DFT results

Crystal	Symmetry	System	Functional	Result
hexagonal lithium beryllium arsenide LiBeAs	P63mc, hexagonal	-	HSE06 hybrid DFT	theoretical direct gap E_g,dir 2.519 eV
tetragonal potassium azide	-	-2% uniaxial strain parallel to [100]	GW (G0W0@HSE06)	theoretical direct gap E_g,dir 7.732 eV
trigonal SnGeSi4	P3m1, trigonal	pressure: 4 GPa	PBE0	theoretical direct gap E_g,dir 1.736 eV
monoclinic MgBe2SeS2	Cc, monoclinic	-1.2% uniaxial strain parallel to [001]	HSE06 hybrid DFT	theoretical direct gap E_g,dir 3.925 eV; E(ε) − E(0) 0.836 meV per atom; uniaxial stress σ (positive in tension) -1.254 GPa
orthorhombic barium tin fluoride BaSn2F6	Immm, orthorhombic	-	DD-r2SCANH	theoretical direct gap E_g,dir 6.335 eV
tetragonal Ag2CdI4 (silver tetraiodocadmate)	I-42m, tetragonal	-	HISS	theoretical direct gap E_g,dir 3.398 eV
rhombohedral calcium indium tin oxide CaIn2SnO6	R3, rhombohedral	pressure: 3 GPa	r2SCAN+SOC	theoretical direct gap E_g,dir 2.619 eV
AlB2P2As	I-4m2	+1.5% biaxial strain in the (100) plane	TASK	theoretical direct gap E_g,dir 1.139 eV